First-principles data

HfZrSn2Te8, sheet by DFT-r2SCAN -> DOS near E<sub>F</sub> (about ±0.4 eV) 0.315 states/eV per atom